First-principles data

- orthorhombic molybdenum iridium silicide (MoIrSi) in Imma, on the lattice of MoIrAl: HISS near-Fermi-level density of states (DOS, window half-width ≈ 0.2 eV) 0.419 states/eV per atom
- La2CoSn in R3m: PBEsol+SOC near-Fermi-level density of states (DOS, window half-width ≈ 0.2 eV) 0.960 states/eV per atom
- GaZn2Ge in R3m, on the lattice of GaAl2Ge: HISS near-Fermi-level density of states (DOS, window half-width ≈ 0.2 eV) 0.338 states/eV per atom, ⟨v_F⟩ 12.14 10⁵ m/s
- orthorhombic Mo-Pt-Ir compound Mo4Pt3Ir in Cmm2: OFR2 near-Fermi-level density of states (DOS, window half-width ≈ 0.2 eV) 0.559 states/eV per atom
- In3GaN3Sb in R3m: r²SCAN-L near-Fermi-level density of states (DOS, window half-width ≈ 0.2 eV) 0.149 states/eV per atom
- hexagonal Rh-Cu-Al compound Rh4CuAl5 in P-6m2: DFT-HSE06 near-Fermi-level density of states (DOS, window half-width ≈ 0.2 eV) 0.437 states/eV per atom
- cubic Mg-Zr-Ru compound MgZrRu4 in F-43m: DFT-HSE06 near-Fermi-level density of states (DOS, window half-width ≈ 0.2 eV) 0.625 states/eV per atom
- orthorhombic ordered W0.5Mo0.5 in Cmme: rSCAN near-Fermi-level density of states (DOS, window half-width ≈ 0.2 eV) 0.502 states/eV per atom, ⟨v_F⟩ 7.632 10⁵ m/s
- Cu3Au-type Pt3Cd, -1.6% biaxial strain in the (001) plane: WC near-Fermi-level density of states (DOS, window half-width ≈ 0.2 eV) 0.911 states/eV per atom, ⟨v_F⟩ 4.339 10⁵ m/s
- trigonal Fe-Co-Ir compound Fe2CoIr6 in P-31m, +4.5% biaxial strain in the (0001) plane: DFT-PBEsol near-Fermi-level density of states (DOS, window half-width ≈ 0.2 eV) 1.067 states/eV per atom, spin polarization P close to the Fermi level -10.51 %, largest on-site spin moment 2.697 μ_B, E_strain 101.5 meV per atom, direction-averaged in-plane stress σ_ip (positive for tension) 24.36 GPa
- monoclinic ordered ZnGa0.5Al0.5 in C2/m, at 4 GPa: DFT-PBEsol near-Fermi-level density of states (DOS, window half-width ≈ 0.2 eV) 0.295 states/eV per atom, ⟨v_F⟩ 13.66 10⁵ m/s
- trigonal calcium indium aluminum germanide (CaInAlGe2) in P3m1: WC near-Fermi-level density of states (DOS, window half-width ≈ 0.2 eV) 0.131 states/eV per atom
- hexagonal Sb2Te, +0.8% uniaxial strain along [1-100]: DFT-r2SCAN near-Fermi-level density of states (DOS, window half-width ≈ 0.2 eV) 0.070 states/eV per atom
- tetragonal W2SiP in P4mm: rVV10 near-Fermi-level density of states (DOS, window half-width ≈ 0.2 eV) 0.300 states/eV per atom, ⟨v_F⟩ 6.068 10⁵ m/s
- tetragonal Pt-Ni-Pb compound PtNi2Pb in I-4m2: LDA (VWN) near-Fermi-level density of states (DOS, window half-width ≈ 0.2 eV) 0.794 states/eV per atom, ⟨v_F⟩ 3.547 10⁵ m/s
- 2H-NbSe2 in P63/mmc, +4.5% biaxial strain in the (0001) plane, other dimensions held: r²SCAN+D3(BJ) near-Fermi-level density of states (DOS, window half-width ≈ 0.2 eV) 1.076 states/eV per atom, E_strain 52.90 meV per atom, direction-averaged in-plane stress σ_ip (positive for tension) 7.584 GPa
- rhombohedral zirconium tantalum carbide (ZrTaC2) in R-3m: r²SCAN+SOC near-Fermi-level density of states (DOS, window half-width ≈ 0.2 eV) 0.272 states/eV per atom, ⟨v_F⟩ 7.610 10⁵ m/s
- tetragonal Hf-Zr-Al compound Hf2ZrAl in P4/mmm: SCAN+rVV10 near-Fermi-level density of states (DOS, window half-width ≈ 0.2 eV) 0.701 states/eV per atom, ⟨v_F⟩ 3.098 10⁵ m/s
- tetragonal Fe-Al compound Fe4Al3 in I4/mmm, +4.5% uniaxial strain along [001], other dimensions held: DFT-PBEsol near-Fermi-level density of states (DOS, window half-width ≈ 0.2 eV) 0.685 states/eV per atom, spin polarization P close to the Fermi level -21.23 %, largest on-site spin moment 2.125 μ_B, E_strain 12.80 meV per atom, uniaxial normal stress (compression negative) 7.029 GPa
- tetragonal Au-Cu-Zn compound AuCu6Zn in P4/mmm: LDA (VWN) near-Fermi-level density of states (DOS, window half-width ≈ 0.2 eV) 0.266 states/eV per atom
- C54 TiSi2 in Fddd, -2.4% uniaxial strain along [100]: optB86b-vdW near-Fermi-level density of states (DOS, window half-width ≈ 0.2 eV) 0.376 states/eV per atom
- hexagonal nickel tin antimonide (Ni6SnSb) in P-6m2: DFT-r2SCAN near-Fermi-level density of states (DOS, window half-width ≈ 0.2 eV) 0.622 states/eV per atom
- cubic Ta-W-Cu compound Ta2WCu in Fm-3m: DFT-r2SCAN near-Fermi-level density of states (DOS, window half-width ≈ 0.2 eV) 0.789 states/eV per atom, ⟨v_F⟩ 3.514 10⁵ m/s
- RhCo3Zn4 in P4/mmm: DFT-PBEsol near-Fermi-level density of states (DOS, window half-width ≈ 0.2 eV) 1.315 states/eV per atom, spin polarization P close to the Fermi level -79.40 %, modulus of rigidity (Hill average) 68.67 GPa, polycrystalline Young's modulus (Hill) 183.2 GPa, stiffness matrix element C11 322.2 GPa, stiffness matrix element C12 57.94 GPa